First-principles data

Within RPBE//r2SCAN+rVV10, the etch step (*O)2SiF2 + HF(g) + H2O(g) → (*O)SiF3 + *OH + H2O(g) (HF breaking the Si-O back bond, with H2O as the proton's relay; once the site has reacted with 1 HF) on (10$\bar{1}$0) α-quartz SiO$_{2}$ bearing 7.6 vicinal OH groups per nm² (A$_{cell}$ = 1.31 nm²) (remark: not checked against measurements) is found to have a co-adsorption energy of the two reactant molecules (negative if bound) of -0.81 eV, a reaction energy from separated reactants to separated products of -0.11 eV, a reaction energy from separated reactants to separated products at the most favorable site found of -0.34 eV and a ΔE (separated reactants → adsorbed products) of 0.39 eV.
The etch step (*Si)GeH2(OH) + HF(g) + H2O(g) → *SiH + GeH2F(OH)(g) + H2O(g) (HF breaking the last Ge-Si back bond, with H2O as the proton's relay) on hydrogen-terminated silicon (111) with one Si-H bond per top-layer atom (A$_{cell}$ = 1.15 nm²) was studied in HSE06-D3(BJ)//r2SCAN+rVV10 with a ωB97M-V cluster correction (remark: not checked against measurements; the reference surface relaxed to a lower form), where its co-adsorption energy of the two reactant molecules (negative if bound) equals -0.90 eV, its reaction energy from separated reactants to separated products equals -0.21 eV, its ΔE (separated reactants → adsorbed products) equals -0.74 eV and its total desorption energy of the two gaseous products equals 0.53 eV.
The reaction N-Ti(NMe2)3* + NH3 + NH3 → N-Ti(NH2)(NMe2)2* + HNMe2 + NH3 (co-reactant's ligand exchange; following N-H* + Ti(NMe2)4 → N-Ti(NMe2)3* + HNMe2; the grafted Ti is bonded to one NH of the surface) on β-phase Si$_{3}$N$_{4}$(0001) at coverages of 6.0 NH$_{2}$ nm⁻² and 6.0 NH nm⁻² (A$_{cell}$ = 1.50 nm²) was studied in HSE06-D3(BJ)//r2SCAN+rVV10 with a CCSD(T) cluster correction (remark: not checked against measurements), where its co-adsorption energy of both molecules before reaction, negative if bound equals -0.68 eV, its reaction energy from separated reactants to separated products equals 0.11 eV, its energy of the adsorbed products relative to the separated reactants, prior to desorption equals -0.30 eV and its desorption energy of both gaseous products equals 0.41 eV.